Calculated properties

[LAK] manganese telluride (MnTe₂) in Pa3̄, (110) in-plane biaxial strain of +1.5%: magnetic moment per atom = 1.2 μB/atom
[PBE+U] Li3AgV2F12 in P1: atomic volume = 13 Å^3/atom
[DFT-PBE] Sn₂Pb₂S₃Se in Pm: E_form = -0.5 eV/atom
[LAK] Li8PbO6 in R-3, at 2.5 GPa: electron effective mass = 0.78 m_e